Q: What does LAK on r²SCAN geometries give for an O atom (bonded to 4 In at 2.10 to 2.46 Å) in amorphous In-Ga-Zn-O (In:Ga:Zn = 4:1:1) (quenched, defect-free, sample ID 6) (remark: such values missed their lab check; a learned potential made the glass; the sign means little, as η is near 1)?
A: The quadrupole coupling C_Q of ¹⁷O is -1.18 MHz.

Q: What does r²SCAN give for an O atom (bonded to 4 Zn; 3.31 Å from the defect) at an O vacancy (charge +2; the missing O was bonded to 4 Zn; nearest metals Zn at 2.0 Å, Zn at 2.2 Å, Zn at 2.6 Å, Zn at 2.9 Å and Zn at 3.3 Å) in amorphous Ga-Zn oxide (Ga:Zn = 1:5) (remark: such values missed their lab check; a learned potential made the glass)?
A: The quadrupole coupling C_Q of ¹⁷O is 3.78 MHz and the field-gradient asymmetry η is 0.59.

Task: estimate the r²SCAN result for an O atom (bonded to 1 In, 1 Ga and 1 Zn; 2.78 Å from the defect) at an O vacancy with one H 2.0 Å away (charge -1; as H on metal; the missing O was bonded to 1 In and 2 Ga; the metals nearest to the vacant site are In at 1.5 Å, Ga at 2.0 Å, Ga at 2.6 Å, Zn at 3.3 Å and Ga at 3.4 Å) in amorphous In-Ga-Zn-O (In:Ga:Zn = 2:3:1) (remark: such values missed their lab check; a learned potential made the glass; it may ionize in a larger cell; metals trap two of the electrons, and in HSE06 such forms are almost never as stable as charge +1).
Answer: quadrupole coupling C_Q of ¹⁷O 5.77 MHz and field-gradient asymmetry η 0.44

Task: estimate the r²SCAN result for an O atom (bonded to 3 Ga and 1 Zn; 2.62 Å from the defect) (the higher in coupling of 2 such) at an O vacancy holding two H (charge 0; as two H on metals; the missing O was bonded to 2 Ga and 1 Zn; nearest metals Ga at 1.7 Å, Ga at 1.9 Å, Zn at 2.0 Å, Zn at 3.0 Å and Ga at 3.1 Å) in amorphous ternary oxide containing gallium and zinc in a mole ratio of 2 to 1 (remark: such values missed their lab check; a learned potential made the glass).
Answer: quadrupole coupling C_Q of ¹⁷O 3.39 MHz and field-gradient asymmetry η 0.41

Task: estimate the r²SCAN result for an O atom (bonded to 3 In; 3.33 Å from the defect) at an O vacancy holding one H (charge +1; as H on metal; the missing O was bonded to 3 In and 1 Ga; nearest metals Ga at 2.0 Å, In at 2.1 Å, In at 2.2 Å, In at 2.4 Å and In at 3.6 Å) in amorphous ternary oxide containing indium and gallium in a mole ratio of 3 to 1 (remark: such values missed their lab check; a learned potential made the glass).
Answer: quadrupole coupling C_Q of ¹⁷O 5.60 MHz and field-gradient asymmetry η 0.36

Task: estimate the LAK on r²SCAN geometries result for an O atom (bonded to 4 In; 3.78 Å from the defect) at interstitial H (charge -1; as a hydroxyl; nearest metals In at 2.5 Å, In at 2.7 Å, In at 2.8 Å, In at 2.8 Å and In at 3.1 Å) in amorphous ternary oxide containing indium and zinc in a mole ratio of 1 to 1 (remark: such values missed their lab check; a learned potential made the glass; it may ionize in a larger cell; metals trap two of the electrons, and in HSE06 such forms are almost never as stable as charge +1).
Answer: quadrupole coupling C_Q of ¹⁷O -2.97 MHz

Q: What does HSE06 on r²SCAN geometries give for an O atom (bonded to 2 In and 2 Zn; 2.43 Å from the defect) at interstitial H (charge +1; as a hydroxyl; nearest metals Zn at 2.4 Å, Ga at 2.4 Å, In at 2.4 Å, In at 2.5 Å and Zn at 2.6 Å) in amorphous In-Ga-Zn-O (In:Ga:Zn = 5:1:3) (remark: such values missed their lab check; a learned potential made the glass)?
A: The quadrupole coupling C_Q of ¹⁷O is 5.33 MHz.

Task: estimate the r²SCAN with semicore states result for an O atom (bonded to 3 In and 1 Zn at 2.05 to 2.34 Å) in amorphous ternary oxide containing indium and zinc in a mole ratio of 5 to 1 (quenched, defect-free, sample ID 5) (remark: such values missed their lab check; a learned potential made the glass).
Answer: quadrupole coupling C_Q of ¹⁷O 3.53 MHz

Q: What does LAK on r²SCAN geometries give for an O atom (bonded to 3 In and 1 Zn; 3.23 Å from the defect) at an O vacancy with one H 4.4 Å away (charge -1; as H on metal; the missing O was bonded to 3 In; the metals nearest to the vacant site are In at 1.5 Å, In at 2.2 Å, Ga at 2.5 Å, In at 2.7 Å and In at 3.5 Å) in amorphous In-Ga-Zn-O (In:Ga:Zn = 3:1:2) (remark: such values missed their lab check; a learned potential made the glass; it may ionize in a larger cell; metals trap two of the electrons, and in HSE06 such forms are almost never as stable as charge +1; includes a lasting rearrangement of the glass)?
A: The quadrupole coupling C_Q of ¹⁷O is 2.42 MHz.

Task: estimate the HSE06 on r²SCAN geometries result for an O atom (bonded to 2 In and 1 Ga; 3.97 Å from the defect) at interstitial H (charge -1; as a hydroxyl; nearest metals Ga at 2.3 Å, Ga at 2.5 Å, In at 2.6 Å, Ga at 2.6 Å and In at 2.9 Å) in amorphous In-Ga oxide (In:Ga = 1:1) (remark: such values missed their lab check; a learned potential made the glass; metals trap two of the electrons, and in HSE06 such forms are almost never as stable as charge +1; includes a lasting rearrangement of the glass).
Answer: quadrupole coupling C_Q of ¹⁷O 7.28 MHz

Q: What does r²SCAN give for an O atom (bonded to 2 In and 2 Zn; 3.88 Å from the defect) at interstitial H (charge -1; as H on metal; nearest metals Zn at 1.6 Å, In at 2.2 Å, Zn at 2.4 Å, Zn at 3.1 Å and In at 3.3 Å) in amorphous ternary oxide containing indium and zinc in a mole ratio of 1 to 2 (remark: such values missed their lab check; a learned potential made the glass; usually not the lowest form at this charge)?
A: The quadrupole coupling C_Q of ¹⁷O is -1.26 MHz and the field-gradient asymmetry η is 0.60.

Q: What does LAK on r²SCAN geometries give for an O atom (bonded to 2 In and 2 Zn; 3.42 Å from the defect) at interstitial H (charge -1; as H on metal; nearest metals In at 1.8 Å, In at 2.3 Å, Ga at 2.4 Å, Ga at 2.7 Å and Ga at 3.1 Å) in amorphous In-Ga-Zn-O (In:Ga:Zn = 1:3:2) (remark: such values missed their lab check; a learned potential made the glass; usually not the lowest form at this charge; includes a lasting rearrangement of the glass)?
A: The quadrupole coupling C_Q of ¹⁷O is 1.39 MHz.

Q: What does LAK on r²SCAN geometries give for an O atom (bonded to 2 In and 2 Ga; 2.72 Å from the defect) at an O vacancy (charge 0; the missing O was bonded to 1 In, 1 Ga and 2 Zn; nearest metals In at 1.7 Å, Zn at 1.9 Å, Zn at 2.2 Å, Ga at 2.6 Å and In at 3.6 Å) in amorphous In-Ga-Zn-O (In:Ga:Zn = 3:2:1) (remark: such values missed their lab check; a learned potential made the glass; includes a lasting rearrangement of the glass; the sign means little, as η is near 1)?
A: The quadrupole coupling C_Q of ¹⁷O is -3.93 MHz.

Task: estimate the HSE06 on r²SCAN geometries result for an O atom (bonded to 1 In and 3 Zn; 2.84 Å from the defect) at interstitial H (charge -1; as a hydroxyl; nearest metals In at 2.4 Å, In at 2.7 Å, In at 2.7 Å, In at 2.8 Å and Zn at 2.8 Å) in amorphous ternary oxide containing indium and zinc in a mole ratio of 2 to 1 (remark: such values missed their lab check; a learned potential made the glass; the structure isn't a minimum in HSE06; it may ionize in a larger cell; metals trap two of the electrons, and in HSE06 such forms are almost never as stable as charge +1).
Answer: quadrupole coupling C_Q of ¹⁷O -2.02 MHz

Task: estimate the LAK on r²SCAN geometries result for an O atom (bonded to 3 Ga at 1.85 to 1.89 Å) (the 3rd highest in coupling of 3 such) in amorphous ternary oxide containing gallium and zinc in a mole ratio of 5 to 1 (quenched, defect-free, sample ID 6) (remark: such values missed their lab check; a learned potential made the glass).
Answer: quadrupole coupling C_Q of ¹⁷O 4.64 MHz

Q: What does HSE06 on r²SCAN geometries give for an O atom (bonded to 2 In and 1 Ga; to 1 In and 2 Ga without the defect; 2.96 Å from the defect) at an O vacancy holding one H (charge +1; as H on metal; the missing O was bonded to 3 Ga; nearest metals Ga at 1.5 Å, Ga at 1.9 Å, Ga at 3.4 Å, Ga at 3.6 Å and Ga at 3.6 Å) in amorphous ternary oxide containing indium and gallium in a mole ratio of 1 to 5 (remark: such values missed their lab check; a learned potential made the glass; includes a lasting rearrangement of the glass; the sign means little, as η is near 1)?
A: The quadrupole coupling C_Q of ¹⁷O is -3.76 MHz.